anisotropic Eliashberg theory in r2SCAN run on orthorhombic BN2Ti4 in Cmcm, no. 63, spin-orbit: if heavy finished: anisotropic Eliashberg Tc (r2SCAN, with any spin-orbit correction) = 1.4 K